{"formula": "GaBP2", "sg": "P3m1", "case": "+2% biaxial strain in the (0001) plane", "xc": "GGA-PBE", "theoretical band gap [eV]": 0.52}